{"compound": "lone rhodium adatom at an A step on Rh(111) whose edge has tantalum in every second site", "method": "GGA-PBEsol", "remark": "the same calculation in r2SCAN+rVV10 missed its lab check on barriers; the added element's arrangement is assumed", "hop barrier on the terrace at the top of the step [eV]": 0.232, "diffusion barrier for hopping along the lower step edge [eV]": 1.000, "step-edge crossing barrier for a downward hop, referenced to the adatom at the upper edge [eV]": 0.661, "ES barrier for descent by hopping, E_saddle(step) − E_saddle(terrace) [eV]": -0.222, "Eex for descent of the step (from the upper edge) [eV]": 0.466, "step-edge (Ehrlich–Schwoebel) barrier for interlayer exchange, descent saddle minus terrace saddle [eV]": -0.417}
{"compound": "a single Ir adatom at a B step (with a triangular microfacet) of Cu(111)", "method": "GGA-PBEsol", "remark": "the same calculation in r2SCAN+rVV10 missed its lab check on barriers; the adatom is metastable, as it's lower once it enters or rearranges the surface", "hop barrier on the terrace at the top of the step [eV]": 0.124, "diffusion barrier for hopping along the lower step edge [eV]": 0.549, "step-edge crossing barrier for a downward hop, referenced to the adatom at the upper edge [eV]": 1.121, "ES barrier for descent by hopping, E_saddle(step) − E_saddle(terrace) [eV]": 0.997, "Eex for descent of the step (from the upper edge) [eV]": 0.069, "step-edge (Ehrlich–Schwoebel) barrier for interlayer exchange, descent saddle minus terrace saddle [eV]": -0.055}